## FeCo2AuN (P4/mmm)
r²SCAN results
net moment: 1.22 μB/atom

## PbEuF7 (P21)
r²SCAN results
net moment: 0.67 μB/atom

## MoFe₄Rh (F4̄3m, cubic)
r²SCAN results
net moment: 1.51 μB/atom

## Sc₃Zr (P6̄m2, hexagonal)
r²SCAN results
net moment: 0.42 μB/atom

## bonshtedtite (sodium iron carbonophosphate)
r2SCAN+U results
net moment: 0.00 μB/atom

## Co₃Al (P4/mmm, tetragonal)
r²SCAN results
net moment: 1.21 μB/atom

## NiPd₅Zn₄ (P4/mmm, tetragonal)
r²SCAN results
net moment: 0.00 μB/atom

## magnesium manganite (P1, triclinic)
r2SCAN+U results
net moment: 0.79 μB/atom
observed: MgMn2O4 (phase not stated): saturation moment per atom 0.029 μB (4.2 K, approximate)